DFT results

crystal  symmetry  system  theory  remark  mean radial displacement of the defect's first coordination shell (positive outward) [angstrom]  maximum change in position of a host atom [angstrom]
YSc2Al2N5  C2/m  neutral Al vacancy, 30-atom cell  PBE  -  0.210  0.283
HfZrSe2Te2  P3m1  neutral Hf vacancy, 24-atom cell  r2SCAN+D3(BJ)  doubtful: the cell, or its vacuum, may be too small for this result  0.129  0.463
orthorhombic W2IrPt  Pmm2  neutral Pt-on-W antisite defect (Pt_W) (site 2 of 2), 32 atoms per supercell  PBE  -  0.012  0.040
trigonal ordered Hf0.5Ti0.5SeTe  P3m1  neutral Se monovacancy (V_Se) (next to 3 Hf), 24 atoms per supercell  r2SCAN+D3(BJ)  -  -0.005  0.034
rock-salt YS  Fm-3m  neutral S vacancy, 32-atom cell  PBE  -  0.016  0.016
InGa2Al3P6  Cm  neutral Al vacancy (site 3 of 3), 36-atom cell  PBEsol  -  -0.650  2.184
hexagonal Nb3CN2  P-6m2  neutral N monovacancy (V_N), 24 atoms per supercell  r2SCAN  -  0.027  0.028
trigonal MoSSe  P3m1  neutral S monovacancy (V_S) (site 4 of 4), 36 atoms per supercell  PBE+D3(BJ)  -  0.003  0.084
trigonal GaAl2P2Sb  P3m1  neutral Sb-on-Ga antisite defect (Sb_Ga), 24 atoms per supercell  PBEsol  -  0.212  0.272
L12 ScPt3  -  neutral Pt-on-Sc antisite defect (Pt_Sc), 32 atoms per supercell  PBE  -  -0.009  0.009
monoclinic ordered Ga0.8Al0.2As  Cm  neutral As monovacancy (V_As) (site 5 of 5), 30 atoms per supercell  LDA  -  -0.295  0.536
tetragonal Ba2CuHgS4  P4/mmm  neutral Cu monovacancy (V_Cu), 32 atoms per supercell  r2SCAN  -  0.088  0.088
monoclinic AuCu3Sn4  P2/m  neutral Sn-on-Cu antisite defect (Sn_Cu) (site 1 of 3), 32 atoms per supercell  PBE  -  0.180  0.230
MgZn2-type W2Ni3Si  -  neutral Ni monovacancy (V_Ni), 36 atoms per supercell  PBE  -  -0.090  0.125
HfZrTi2O8  I-4m2  neutral Hf-on-Ti antisite (site 2 of 2), 36-atom cell  PBEsol  -  0.100  0.108
hexagonal MoN  P63/mmc  neutral N monovacancy (V_N), 32 atoms per supercell  PBE  -  -0.002  0.062
cubic MnGa4  Im-3m  neutral Mn-on-Ga antisite defect (Mn_Ga), 30 atoms per supercell  PBEsol  -  0.059  0.180
orthorhombic ordered Hf0.25Zr0.5Ti0.25O2  Cmm2  neutral O monovacancy (V_O) (site 4 of 4), 24 atoms per supercell  PBEsol  -  0.119  0.149
monoclinic ordered Mg0.6Zn0.4O  C2/m  neutral Mg monovacancy (V_Mg) (site 2 of 2), 30 atoms per supercell  LDA  -  0.150  0.185
monoclinic SnGeSi4  P21  neutral Ge-on-Si antisite defect (Ge_Si) (next to 2 Ge and 2 Sn), 24 atoms per supercell  r2SCAN  -  0.034  0.036
monoclinic Ti3GeO8  P2/m  neutral Ti monovacancy (V_Ti) (site 2 of 2), 48 atoms per supercell  PBE  -  0.162  0.203
cubic Na2CdPb  F-43m  neutral Cd-on-Pb antisite defect (Cd_Pb), 32 atoms per supercell  r2SCAN  -  -0.073  0.104
orthorhombic Na2SiO3  Cmc21  neutral O monovacancy (V_O) (4-fold site), 36 atoms per supercell  PBEsol  -  -0.224  0.308
ilmenite-type ZnTiO3  R-3  neutral Zn vacancy, 40-atom cell  r2SCAN  -  0.117  0.166
tetragonal Pb3O4  P42/mbc  neutral O monovacancy (V_O) (site 2 of 2), 28 atoms per supercell  PBEsol  -  0.117  0.738
HfSnS2Se2  P3m1  neutral S vacancy (next to 3 Hf), 24-atom cell  PBE+D3(BJ)  -  0.068  0.073
monoclinic KLaTi2O6  Cm  neutral O monovacancy (V_O) (site 1 of 4), 30 atoms per supercell  PBE  -  0.140  0.432
orthorhombic CrMnO4  Cmmm  neutral Mn monovacancy (V_Mn), 24 atoms per supercell  PBEsol  -  0.208  0.270
rhombohedral PtZnGa2Al2  R3m  neutral Pt-on-Ga antisite defect (Pt_Ga) (4-fold site), 24 atoms per supercell  PBEsol  -  0.047  0.156
tetragonal ZnTe  I-4m2  neutral Zn-on-Te antisite defect (Zn_Te), biaxial ε∥ = +1.2% on (001), 32 atoms/cell  PBE  -  -0.069  0.177
hexagonal Hf2NbMoN4  P-6m2  neutral Mo monovacancy (V_Mo), 32 atoms per supercell  PBEsol  -  0.072  0.086
FeSi-type AlPt  -  neutral Pt monovacancy (V_Pt), 32 atoms per supercell  r2SCAN  -  -0.034  0.095